First-principles data

Q: What does r²SCAN give for intermetallic PtZn4 (space group #87) (remark: metallic, and in good metals electrons carry most of the heat)?
A: The electronic thermal conductivity from the Wiedemann–Franz law at 300 K is 69 W/m-K, the K/μ is 2.53, the speed of longitudinal sound waves is 4.36 km/s, the shear-wave speed c_s is 2.22 km/s, the mean sound speed is 2.49 km/s, the Θ_D is 307 K and the minimum lattice thermal conductivity is 0.84 W/m-K.

Q: What does r²SCAN give for B1 holmium monoselenide (remark: metallic, and in good metals electrons carry most of the heat)?
A: The PBEsol Wiedemann-Franz electronic thermal conductivity κ_el at 300 K is 27 W/m-K, the K/μ is 2.54, the speed of longitudinal sound waves is 3.98 km/s, the shear-wave speed c_s is 2.02 km/s, the mean sound speed is 2.27 km/s, the Θ_D is 237 K and the minimum lattice thermal conductivity is 0.55 W/m-K.

Task: estimate the r²SCAN result for intermetallic LaAu5 (space group #216) (remark: metallic, and in good metals electrons carry most of the heat).
Answer: electronic thermal conductivity from the Wiedemann–Franz law at 300 K 10 W/m-K, K/μ 6.66, speed of longitudinal sound waves 3.09 km/s, shear-wave speed c_s 1.09 km/s, mean sound speed 1.24 km/s, Θ_D 135 K and minimum lattice thermal conductivity 0.39 W/m-K

Task: estimate the r²SCAN result for calcium ruthenium arsenide (CaRu2As2) (space group #139) (remark: metallic, and in good metals electrons carry most of the heat).
Answer: electronic thermal conductivity from the Wiedemann–Franz law at 300 K 33 W/m-K, K/μ 1.78, speed of longitudinal sound waves 5.03 km/s, shear-wave speed c_s 2.85 km/s, mean sound speed 3.17 km/s, Θ_D 360 K and minimum lattice thermal conductivity 0.87 W/m-K

Q: What does r²SCAN give for magnesium manganese germanide (MgMnGe) (space group #129) (remark: metallic, and in good metals electrons carry most of the heat)?
A: The PBEsol Wiedemann-Franz electronic thermal conductivity κ_el at 300 K is 8.2 W/m-K, the K/μ is 1.48, the speed of longitudinal sound waves is 5.18 km/s, the shear-wave speed c_s is 3.09 km/s, the mean sound speed is 3.42 km/s, the Θ_D is 392 K and the minimum lattice thermal conductivity is 0.94 W/m-K.

Q: What does r²SCAN give for chromium rhodium telluride (CrRh2Te4) (space group #12) (remark: metallic, and in good metals electrons carry most of the heat)?
A: The PBEsol Wiedemann-Franz electronic thermal conductivity κ_el at 300 K is 8.6 W/m-K, the K/μ is 1.81, the speed of longitudinal sound waves is 3.78 km/s, the shear-wave speed c_s is 2.13 km/s, the mean sound speed is 2.37 km/s, the Θ_D is 247 K and the minimum lattice thermal conductivity is 0.55 W/m-K.

Q: What does r²SCAN give for Zr2PdPtCu2In2 (space group P-4m2) (remark: metallic, and in good metals electrons carry most of the heat)?
A: The electronic thermal conductivity from the Wiedemann–Franz law at 300 K is 16 W/m-K, the K/μ is 3.61, the speed of longitudinal sound waves is 4.46 km/s, the shear-wave speed c_s is 2.01 km/s, the mean sound speed is 2.26 km/s, the Θ_D is 261 K and the minimum lattice thermal conductivity is 0.71 W/m-K.

Q: What does r²SCAN give for half-Heusler LiAuSb (remark: metallic, and in good metals electrons carry most of the heat)?
A: The electronic thermal conductivity from the Wiedemann–Franz law at 300 K is 59 W/m-K, the K/μ is 9.49, the speed of longitudinal sound waves is 2.91 km/s, the shear-wave speed c_s is 0.88 km/s, the mean sound speed is 1.01 km/s, the Θ_D is 108 K and the minimum lattice thermal conductivity is 0.34 W/m-K.

Q: What does r²SCAN give for NiP2 (nickel diphosphide) (space group #58) (remark: metallic, and in good metals electrons carry most of the heat)?
A: The electronic thermal conductivity from the Wiedemann–Franz law at 300 K is 42 W/m-K, the K/μ is 1.51, the speed of longitudinal sound waves is 7.69 km/s, the shear-wave speed c_s is 4.56 km/s, the mean sound speed is 5.05 km/s, the Θ_D is 628 K and the minimum lattice thermal conductivity is 1.6 W/m-K.

Task: estimate the r²SCAN result for AuCu3-type ScGa3 (remark: metallic, and in good metals electrons carry most of the heat).
Answer: electronic thermal conductivity from the Wiedemann–Franz law at 300 K 58 W/m-K, K/μ 2.08, speed of longitudinal sound waves 4.67 km/s, shear-wave speed c_s 2.53 km/s, mean sound speed 2.82 km/s, Θ_D 328 K and minimum lattice thermal conductivity 0.82 W/m-K

Task: estimate the r²SCAN result for yttrium copper zinc silicide (YCuZnSi2) (space group #119) (remark: metallic, and in good metals electrons carry most of the heat).
Answer: electronic thermal conductivity from the Wiedemann–Franz law at 300 K 28 W/m-K, K/μ 1.98, speed of longitudinal sound waves 5.73 km/s, shear-wave speed c_s 3.15 km/s, mean sound speed 3.51 km/s, Θ_D 412 K and minimum lattice thermal conductivity 1.0 W/m-K

Q: What does r²SCAN give for lanthanum nickel ruthenium germanide (LaNiRuGe2) (space group #119) (remark: metallic, and in good metals electrons carry most of the heat)?
A: The electronic thermal conductivity from the Wiedemann–Franz law at 300 K is 33 W/m-K, the K/μ is 1.80, the speed of longitudinal sound waves is 5.02 km/s, the shear-wave speed c_s is 2.83 km/s, the mean sound speed is 3.15 km/s, the Θ_D is 358 K and the minimum lattice thermal conductivity is 0.86 W/m-K.

Q: What does r2SCAN+rVV10 give for Bi4Sb3Te (space group #6) (remark: metallic, and in good metals electrons carry most of the heat)?
A: The electronic thermal conductivity at 300 K from the Wiedemann–Franz law (r2SCAN) is 7.7 W/m-K, the K/μ is 2.79, the speed of longitudinal sound waves is 2.65 km/s, the shear-wave speed c_s is 1.30 km/s, the mean sound speed is 1.46 km/s, the Θ_D is 137 K and the minimum lattice thermal conductivity is 0.29 W/m-K.

Q: What does r²SCAN give for hafnium zirconium boride (HfZr2B6) (space group #191) (remark: metallic, and in good metals electrons carry most of the heat)?
A: The electronic thermal conductivity from the Wiedemann–Franz law at 300 K is 140 W/m-K, the K/μ is 1.02, the speed of longitudinal sound waves is 8.59 km/s, the shear-wave speed c_s is 5.60 km/s, the mean sound speed is 6.14 km/s, the Θ_D is 844 K and the minimum lattice thermal conductivity is 2.3 W/m-K.

Q: What does r²SCAN give for intermetallic MgZr2Rh (space group #99) (remark: metallic, and in good metals electrons carry most of the heat)?
A: The electronic thermal conductivity from the Wiedemann–Franz law at 300 K is 38 W/m-K, the K/μ is 1.77, the speed of longitudinal sound waves is 5.10 km/s, the shear-wave speed c_s is 2.90 km/s, the mean sound speed is 3.22 km/s, the Θ_D is 355 K and the minimum lattice thermal conductivity is 0.83 W/m-K.

Task: estimate the r²SCAN result for YPt5As (space group P4/mmm) (remark: metallic, and in good metals electrons carry most of the heat).
Answer: PBEsol Wiedemann-Franz electronic thermal conductivity κ_el at 300 K 36 W/m-K, K/μ 3.33, speed of longitudinal sound waves 4.11 km/s, shear-wave speed c_s 1.90 km/s, mean sound speed 2.14 km/s, Θ_D 248 K and minimum lattice thermal conductivity 0.67 W/m-K

Task: estimate the r²SCAN result for samarium silver silicide (SmAg2Si2) (space group #139) (remark: metallic, and in good metals electrons carry most of the heat).
Answer: electronic thermal conductivity from the Wiedemann–Franz law at 300 K 61 W/m-K, K/μ 1.70, speed of longitudinal sound waves 5.00 km/s, shear-wave speed c_s 2.87 km/s, mean sound speed 3.19 km/s, Θ_D 357 K and minimum lattice thermal conductivity 0.85 W/m-K

Task: estimate the r²SCAN result for Zr5TaN6 (space group C2/m) (remark: metallic, and in good metals electrons carry most of the heat).
Answer: electronic thermal conductivity from the Wiedemann–Franz law at 300 K 27 W/m-K, K/μ 1.83, speed of longitudinal sound waves 7.51 km/s, shear-wave speed c_s 4.22 km/s, mean sound speed 4.70 km/s, Θ_D 615 K and minimum lattice thermal conductivity 1.7 W/m-K

Task: estimate the r²SCAN result for lanthanum aluminum silicide (La2AlSi) (space group #38) (remark: metallic, and in good metals electrons carry most of the heat).
Answer: electronic thermal conductivity from the Wiedemann–Franz law at 300 K 8.6 W/m-K, K/μ 1.56, speed of longitudinal sound waves 4.62 km/s, shear-wave speed c_s 2.72 km/s, mean sound speed 3.01 km/s, Θ_D 296 K and minimum lattice thermal conductivity 0.61 W/m-K

Q: What does r²SCAN give for delta-AuSn (space group P63/mmc) (remark: metallic, and in good metals electrons carry most of the heat)?
A: The electronic thermal conductivity from the Wiedemann–Franz law at 300 K is 61 W/m-K, the K/μ is 3.71, the speed of longitudinal sound waves is 3.20 km/s, the shear-wave speed c_s is 1.42 km/s, the mean sound speed is 1.61 km/s, the Θ_D is 168 K and the minimum lattice thermal conductivity is 0.42 W/m-K.

Q: What does r²SCAN give for Y4AgGa3 (space group P4/mmm) (remark: metallic, and in good metals electrons carry most of the heat)?
A: The electronic thermal conductivity from the Wiedemann–Franz law at 300 K is 16 W/m-K, the K/μ is 1.89, the speed of longitudinal sound waves is 4.49 km/s, the shear-wave speed c_s is 2.50 km/s, the mean sound speed is 2.78 km/s, the Θ_D is 291 K and the minimum lattice thermal conductivity is 0.65 W/m-K.

Q: What does r²SCAN give for CsCl-type ZrRu (remark: metallic, and in good metals electrons carry most of the heat)?
A: The electronic thermal conductivity from the Wiedemann–Franz law at 300 K is 120 W/m-K, the K/μ is 2.18, the speed of longitudinal sound waves is 5.81 km/s, the shear-wave speed c_s is 3.10 km/s, the mean sound speed is 3.46 km/s, the Θ_D is 399 K and the minimum lattice thermal conductivity is 1.0 W/m-K.

Task: estimate the r²SCAN result for intermetallic Ba2InSn3 (space group #8) (remark: metallic, and in good metals electrons carry most of the heat).
Answer: PBEsol Wiedemann-Franz electronic thermal conductivity κ_el at 300 K 5.6 W/m-K, K/μ 1.54, speed of longitudinal sound waves 3.39 km/s, shear-wave speed c_s 2.00 km/s, mean sound speed 2.21 km/s, Θ_D 200 K and minimum lattice thermal conductivity 0.38 W/m-K

Q: What does r²SCAN give for intermetallic Sc3VRu4 (space group #123) (remark: metallic, and in good metals electrons carry most of the heat)?
A: The electronic thermal conductivity from the Wiedemann–Franz law at 300 K is 110 W/m-K, the K/μ is 2.26, the speed of longitudinal sound waves is 5.95 km/s, the shear-wave speed c_s is 3.14 km/s, the mean sound speed is 3.51 km/s, the Θ_D is 419 K and the minimum lattice thermal conductivity is 1.1 W/m-K.

Task: estimate the r2SCAN+rVV10 result for Sn2AsTe (space group R-3m) (remark: metallic, and in good metals electrons carry most of the heat).
Answer: electronic thermal conductivity at 300 K from the Wiedemann–Franz law (r2SCAN) 17 W/m-K, K/μ 2.73, speed of longitudinal sound waves 3.62 km/s, shear-wave speed c_s 1.80 km/s, mean sound speed 2.01 km/s, Θ_D 200 K and minimum lattice thermal conductivity 0.44 W/m-K

Task: estimate the r²SCAN result for intermetallic ScMgZn2 (space group #225) (remark: metallic, and in good metals electrons carry most of the heat).
Answer: electronic thermal conductivity from the Wiedemann–Franz law at 300 K 75 W/m-K, K/μ 1.48, speed of longitudinal sound waves 5.41 km/s, shear-wave speed c_s 3.23 km/s, mean sound speed 3.57 km/s, Θ_D 410 K and minimum lattice thermal conductivity 0.98 W/m-K

Q: What does r²SCAN give for Sc6Te2Se (space group #12) (remark: metallic, and in good metals electrons carry most of the heat)?
A: The electronic thermal conductivity from the Wiedemann–Franz law at 300 K is 8.9 W/m-K, the K/μ is 1.72, the speed of longitudinal sound waves is 5.19 km/s, the shear-wave speed c_s is 2.97 km/s, the mean sound speed is 3.30 km/s, the Θ_D is 346 K and the minimum lattice thermal conductivity is 0.77 W/m-K.

Q: What does r²SCAN give for intermetallic Ba3Mg3In8 (space group #71) (remark: metallic, and in good metals electrons carry most of the heat)?
A: The electronic thermal conductivity from the Wiedemann–Franz law at 300 K is 19 W/m-K, the K/μ is 1.46, the speed of longitudinal sound waves is 3.59 km/s, the shear-wave speed c_s is 2.15 km/s, the mean sound speed is 2.38 km/s, the Θ_D is 230 K and the minimum lattice thermal conductivity is 0.46 W/m-K.

Task: estimate the r²SCAN result for ε-Cu3Sn (space group Pmmn) (remark: metallic, and in good metals electrons carry most of the heat).
Answer: electronic thermal conductivity from the Wiedemann–Franz law at 300 K 120 W/m-K, K/μ 2.74, speed of longitudinal sound waves 4.49 km/s, shear-wave speed c_s 2.23 km/s, mean sound speed 2.50 km/s, Θ_D 308 K and minimum lattice thermal conductivity 0.86 W/m-K

Q: What does r²SCAN give for hafnium copper germanide (HfCuGe) (space group #139) (remark: metallic, and in good metals electrons carry most of the heat)?
A: The electronic thermal conductivity from the Wiedemann–Franz law at 300 K is 61 W/m-K, the K/μ is 1.70, the speed of longitudinal sound waves is 4.91 km/s, the shear-wave speed c_s is 2.82 km/s, the mean sound speed is 3.13 km/s, the Θ_D is 371 K and the minimum lattice thermal conductivity is 0.93 W/m-K.

Task: estimate the r²SCAN result for intermetallic HfAu3 (space group #59) (remark: metallic, and in good metals electrons carry most of the heat).
Answer: electronic thermal conductivity from the Wiedemann–Franz law at 300 K 35 W/m-K, K/μ 3.20, speed of longitudinal sound waves 3.66 km/s, shear-wave speed c_s 1.72 km/s, mean sound speed 1.93 km/s, Θ_D 220 K and minimum lattice thermal conductivity 0.58 W/m-K

Q: What does r²SCAN give for Ca2Cu3 (space group Immm) (remark: metallic, and in good metals electrons carry most of the heat)?
A: The electronic thermal conductivity from the Wiedemann–Franz law at 300 K is 55 W/m-K, the K/μ is 2.44, the speed of longitudinal sound waves is 4.34 km/s, the shear-wave speed c_s is 2.23 km/s, the mean sound speed is 2.50 km/s, the Θ_D is 275 K and the minimum lattice thermal conductivity is 0.67 W/m-K.